Crystal & Symmetry & Case & Method & Effective mass of electrons [m₀] \\
\hline
Bi4S3Te3 & - & sheet, +3% uniaxial strain in its plane, at right angles to a shortest lattice vector, other dimensions held & PBE & 0.12 \\
Ge3Si3N8 & Cc & - & GLLB-SC & 0.37 \\
RbKNb2O6 & P4/mmm & -1.6% uniaxial strain along [001] & r²SCAN & 0.41 \\
rhombohedral tungsten(IV) sulfide & - & ε$_{biax}$ = -1.2% in the (0001) plane & MS2 & 0.50 \\